Relaxed structures from a DFT study of the aqueous oxidation of the Ge-Ge bond of GeH2(OH)-GeH3 (a cluster model of germanium) by H2O2 with HF; 3 further explicit waters, its parts already together, multistep oxidation

They can include metastable forms and fragments. Learned potentials proposed many of the starting structures.

The reactants' complex (1 F, 2 Ge, 15 H and 6 O atoms, singlet), relaxed in B3LYP-D4 in a continuum of water:
24
pbc="F F F"
O 0.788 -0.537 0.444
Ge 0.829 -2.074 1.496
Ge -1.475 -2.483 2.165
O 1.106 1.678 -2.584
O 0.514 0.654 -3.409
F 2.598 0.183 -0.924
O -0.836 2.766 -0.915
O -0.321 1.614 1.492
O -1.066 -0.566 -1.626
H 1.825 -0.155 -0.298
H 1.805 -1.761 2.646
H 1.433 -3.096 0.52
H -2.348 -2.638 0.908
H -1.545 -3.772 3.005
H -1.982 -1.296 3.002
H 1.747 1.174 -2.022
H -0.131 0.212 -2.782
H -1.788 0.012 -1.334
H -0.746 3.73 -0.967
H -0.15 2.41 -1.527
H 0.297 2.167 1.994
H 0.405 0.268 0.913
H -0.452 -0.608 -0.855
H -0.506 2.118 0.657

The products' complex (1 F, 2 Ge, 15 H and 6 O atoms, singlet), relaxed in B3LYP-D4 in a continuum of water:
24
pbc="F F F"
O -2.211 0.14 -0.039
Ge -1.672 -0.765 1.43
Ge 1.096 0.798 2.169
O 0.686 -1.047 -2.317
O 0.122 -0.609 1.533
F -1.669 -1.174 -2.317
O 1.314 1.502 -1.828
O -0.884 2.472 -0.544
O 1.484 -2.277 -0.085
H -1.39 1.649 -0.321
H -2.314 -0.033 2.609
H -1.944 -2.258 1.243
H 1.735 0.316 3.481
H 0.124 1.969 2.389
H 2.144 1.092 1.088
H -0.572 -1.118 -2.327
H 0.986 -1.715 0.566
H -2.056 -0.371 -0.871
H 2.04 1.517 -1.185
H 0.94 -0.093 -2.147
H 0.538 1.885 -1.341
H -0.628 2.843 0.314
H 1.009 -1.555 -1.517
H 1.122 -3.17 0.017

An intermediate (1 F, 2 Ge, 15 H and 6 O atoms, singlet), relaxed in B3LYP-D4 in a continuum of water:
24
pbc="F F F"
O 1.934 -0.803 2.068
Ge 1.502 -1.167 -0.23
Ge 1.493 1.253 -0.474
O -0.572 0.38 -3.928
O -1.058 -0.587 -2.982
F 1.133 -1.636 -2.058
O -0.299 0.257 3.105
O -2.277 -0.631 1.457
O -2.247 0.792 -0.878
H 1.132 -0.39 2.496
H 2.838 -1.917 -0.171
H 0.286 -1.899 0.343
H 1.256 1.649 -1.944
H 0.386 1.866 0.402
H 2.855 1.809 -0.017
H -1.046 -0.058 2.531
H -0.223 -1.029 -2.66
H -0.327 1.138 -3.364
H -0.499 -0.083 3.99
H 2.664 -0.184 2.227
H -2.272 -0.125 0.604
H -3.166 -0.5 1.821
H -1.812 0.302 -1.613
H -1.68 1.564 -0.725

An intermediate (1 F, 2 Ge, 15 H and 6 O atoms, singlet), relaxed in B3LYP-D4 in a continuum of water:
24
pbc="F F F"
O 2.26 -0.349 1.7
Ge 1.249 -0.303 -0.442
Ge -0.387 -1.892 0.411
O 1.039 0.857 -3.02
O 0.341 -0.11 -2.201
F 0.043 -2.068 -3.639
O 0.413 1.047 3.063
O -1.566 1.844 1.335
O -2.046 0.991 -1.254
H 2.356 -1.241 2.069
H 2.603 -0.803 -0.958
H 1.186 1.19 -0.11
H -1.335 -2.34 -0.716
H 0.363 -3.118 0.966
H -1.204 -1.244 1.54
H -0.29 1.299 2.412
H 0.169 -1.275 -3.045
H 0.507 1.663 -2.889
H -0.049 0.536 3.744
H 1.602 0.119 2.286
H -1.695 1.516 0.411
H -1.581 2.81 1.261
H -2.719 0.293 -1.248
H -1.259 0.578 -1.675
